Calculations on MnFe3 (space group C2/m) with PET-OMat-S (machine-learned potential) (remark: doubtful) yield a formation energy of 0.08 eV per atom.